According to GGA-PBEsol, BiYLi₂Te₄ (P2/m) has a transverse acoustic velocity vT in polycrystalline form of 1.850 km s⁻¹ and an elastic Debye temperature θD of 201.3 K.

According to CHGNet 0.3.0 (machine-learned potential), RuLiF₆ (P312) has an average volume per atom of 12.9 Å^3/atom.

At the r²SCAN+rVV10+SOC level, SrZn5 (P6/mmm) (on the lattice of SrPt5) shows a DOS within ~0.2 eV of EF of 0.340 states/eV per atom.

According to GGA-PBEsol, Zn₂PdY₃ (P-3m1) has a second-order elastic constant C33 of 135.9 GPa, a second-order elastic constant C44 of 33.24 GPa, a Drude plasma energy ħω_p averaged over directions of 3.651 eV, a basal-plane Drude plasma energy ħω_p of 3.782 eV, a c-axis Drude plasma frequency of 3.374 eV and a directionally averaged resistivity–mean free path product of 17.66 10⁻¹⁶ Ω m².

At the HSE level, PtNiCuAl3 (P3m1) (remark: without LO-TO splitting) shows an ω_max(Γ) of 331 1/cm.

According to WC, Y2SnN2 (I4/mmm) has a DOS within ~0.2 eV of EF of 0.158 states/eV per atom.

At the rVV10 level, bismuthinite (Bi₂S₃) (Pnma) (uniaxial strain ∥ [001]: -1.6%) shows a strain energy Es of 1.088 meV atom⁻¹ and a uniaxial normal stress (compression negative) of -0.842 GPa.

According to LDA, Pt₂MoW (P4/mmm) (lattice parameters set to WMoRh₂ values) (remark: without LO-TO splitting) has an ω_max(Γ) of 257 1/cm.